Computed values

| Compound | Symmetry | System | Method | Remark | Result |
|---|---|---|---|---|---|
| (110) N4 Nb1 Ti1 Zr2 surface | P4mm, No. 99 | 11.1 Å film | r²SCAN+SOC | - | DOS near EF (about ±0.2 eV) 0.359 states/eV per atom |
| NbAu | Cmme | (100) surface, 3.6 Å film | MS-PBEl | - | DOS near EF (about ±0.2 eV) 0.831 states/eV per atom |
| HfRuFeGa | F-43m | (110) surface, 8.6 Å film | HSE06 | doubtful: the cells may be in different spin or electronic states, so their differences needn't come from the stated change | DOS near EF (about ±0.2 eV) 0.193 states/eV per atom; spin polarization ratio near the Fermi energy 87.42 %; largest on-site spin moment 3.115 Bohr magnetons |
| (110) Au4 Mg3 Zn1 surface | P4/mmm, No. 123 | 11.5 Å film | HSE06 | doubtful | DOS near EF (about ±0.2 eV) 0.312 states/eV per atom |